First-principles data

At the HSE06 level, a neutral H interstitial in Nb2IrSi2 [C2/m] (30-atom cell, from the pure elements) (remark: doubtful: it includes the strain energy of another functional's geometry) shows a formation energy of 0.10 eV. At the r2SCAN+SOC level, a neutral Se vacancy (site 2 of 3) in TaWSe3Te [Imm2] (24-atom cell, from the pure elements) (remark: doubtful: it includes the strain energy of another functional's geometry) shows a formation energy of 3.34 eV. At the PBEsol level, a neutral Ti-on-Y antisite defect (Ti_{Y}) (site 1 of 2) in tetragonal Y3TiGa12 [P4/mmm, no. 123] (32-atom cell, chemical potentials of the pure elements) shows a formation energy of 1.05 eV. According to r2SCAN, a neutral Fe-on-Cr antisite in CrRuFeGe [R3m] (32-atom cell, from the pure elements) (remark: doubtful) has a formation energy of -0.13 eV. At the PET-MAD-S 1.6 (machine-learned potential) level, a neutral Te monovacancy (V_{Te}) (5-fold site) in monoclinic Sc4AsTe4 [C2/m, no. 12] (27-atom cell, chemical potentials of the pure elements) shows a formation energy of 3.82 eV. According to HSE06, a neutral Ni-on-In antisite in YNi2In [P63/mmc] (32-atom cell, from the pure elements) (remark: doubtful: it includes the strain energy of another functional's geometry) has a formation energy of 1.30 eV. At the r2SCAN+D3(BJ) level, a neutral Yb monovacancy (V_{Yb}) (12-fold site) in tetragonal YbSi3 [I4/mmm, no. 139] (64-atom supercell, Yb-rich conditions) shows a formation energy of 3.33 eV. According to PET-OMAD-S (machine-learned potential), a neutral Si-on-Ga antisite defect (Si_{Ga}) in orthorhombic SrCaGaSi [Amm2, no. 38] (28-atom cell, chemical potentials of the pure elements) has a formation energy of -0.15 eV.